{"formula": "Cd3ZnSe4", "sg": "P-43m", "case": "N on Se's site, in the growth that favours it most", "xc": "r²SCAN+rVV10 with HSE06 band edges", "remark": "further charges may be stable", "E_form at the VBM (q = +3) [eV]": 4.15, "E_form at the VBM (q = +2) [eV]": 3.78, "E_form at the VBM (q = +1) [eV]": 3.67, "E_form at the VBM (q = 0) [eV]": 3.32, "E_form at the VBM (q = -1) [eV]": 3.53}
{"formula": "Ba2NdRuO6", "sg": "C2/m, monoclinic", "case": "(100) face, outermost layer O, subsurface 2 Ba and, on the other side, outermost layer 2 O, subsurface NdRu", "xc": "r²SCAN", "mean specific surface energy [J m-2]": 1.00, "position of filled surface states above the valence band edge [eV]": 0.39, "mean tensile surface stress τ (in-plane average) [N/m]": 1.0}
{"formula": "Y2PdAl8", "sg": "P4/mmm, tetragonal", "case": "(100) face, outermost layer Y2PdAl3, subsurface 5 Al and, on the other side, outermost layer 5 Al, subsurface Y2PdAl3", "xc": "r²SCAN", "mean specific surface energy [J m-2]": 1.28, "mean tensile surface stress τ (in-plane average) [N/m]": 1.5}
{"formula": "ZrS2", "sg": "P63mc, hexagonal", "case": "F-on-S substitution (F_S), site 2a at 0 0 0.12, in the growth that favours it most", "xc": "r²SCAN+rVV10 with HSE06 band edges", "E_form (EF at midgap) [eV]": 0.31}
{"formula": "schafarzikite-type MnSb2O4", "case": "(100) face, outermost layer SbO2, subsurface Sb, from the bulk band edges", "xc": "r²SCAN+U", "E_vac − E_VBM [eV]": 5.83}
{"formula": "HoAl3(BO3)4", "sg": "R32", "case": "Mg on Al's site", "xc": "r²SCAN with HSE06 band edges", "remark": "further charges may be stable", "photoluminescence linewidth at room temperature for recombination of a conduction-band electron with the defect in charge state 0 [eV]": 0.91}
{"formula": "TiSn9O20", "sg": "C2/m, monoclinic", "case": "O self-interstitial (O_i)", "xc": "r²SCAN with HSE06 band edges", "(−/2−) charge transition level above the VBM [eV]": 3.21, "(−/2−) charge transition level below the CBM [eV]": 0.06}
{"formula": "Mg2ZnN2", "sg": "I4/mmm, tetragonal", "case": "Mg vacancy (V_Mg), in equilibrium with the phases into which the crystal would decompose", "xc": "r²SCAN with HSE06 band edges", "E_form at the VBM (q = +4) [eV]": 2.37, "E_form at the VBM (q = +3) [eV]": 2.62, "E_form at the VBM (q = +2) [eV]": 2.95, "E_form at the VBM (q = +1) [eV]": 3.39, "E_form at the VBM (q = -2) [eV]": 5.52}